DFT results

Compound; Case; Theory; Remark; Result
gaseous NbF5(C2H4)⁺; doublet, in loosely held pieces, cation of: (ethylene)pentafluoroniobium; ωB97X-D3(BJ); DFT may falsely share the charge between the ion's pieces; zero-point energy 1.731 eV
gaseous IF4; name: iodine tetrafluoride; ωB97X-D3(BJ); -; "zero-point energy 0.209 eV; minimum harmonic frequency ω_min 118 cm-1; maximum harmonic vibrational wavenumber 618 cm-1"
gaseous WOF4(OMe2)⁻; doublet, anion of: (dimethyl ether)tetrafluorooxotungsten; ωB97X-D3(BJ); -; zero-point energy 2.551 eV
gaseous Mo(O2CH); name: (formato)molybdenum; ωB97X-D3(BJ); -; "zero-point energy 0.627 eV; minimum harmonic frequency ω_min 136 cm-1; maximum harmonic vibrational wavenumber 3046 cm-1"
gaseous GaHEt⁻; singlet, anion of: ethylhydridogallium; ωB97X-D3(BJ); -; zero-point energy 1.838 eV
gaseous Si(OH)(OEt)3⁺; doublet, cation of: triethoxy(hydroxy)silane; ωB97X-D3(BJ); -; zero-point energy 6.203 eV
gaseous VO(OH)3⁺; doublet, cation of: trihydroxooxovanadium; ωB97X-D3(BJ); -; "zero-point energy 1.164 eV; minimum harmonic frequency ω_min 134 cm-1; maximum harmonic vibrational wavenumber 3809 cm-1"
gaseous SnH2(OMe2)⁻; doublet, in loosely held pieces, anion of: (dimethyl ether)dihydridotin; ωB97X-D3(BJ); -; zero-point energy 2.464 eV
gaseous CBr⁻; triplet, anion of: bromomethylidyne radical; ωB97X-D3(BJ); -; "zero-point energy 0.026 eV; harmonic frequency 426 cm-1"
gaseous SiHEt; name: ethylhydridosilicon; ωB97X-D3(BJ); -; zero-point energy 1.972 eV
gaseous AsN⁻; doublet, anion of: arsenic mononitride; ωB97X-D3(BJ); -; "zero-point energy 0.062 eV; harmonic frequency 994 cm-1"
gaseous Se(SMe)2; name: bis(methanethiolato)selenium; ωB97X-D3(BJ); -; zero-point energy 2.164 eV